First-principles data

GFN1-xTB (tight binding) run on Ag5BrI4 (space group I4/mmm), +2% biaxial strain in the (110) plane finished: computed min. direct gap = 2.668 eV
PBEsol run on tetragonal Cs2SeI4 (space group I4/mmm), (001) biaxial strain, ε = +2.4% finished: static dielectric constant ε0 = 7.1
SG4 run on trigonal ordered CdSe0.5Te0.5 (space group P3m1) finished: lowest ω_opt(Γ) (< 0 if imaginary) = 24.79 cm⁻¹
PBEsol run on LaAu5 (space group P6/mmm) (remark: without LO-TO splitting) finished: top zone-centre optical mode = 197 cm⁻¹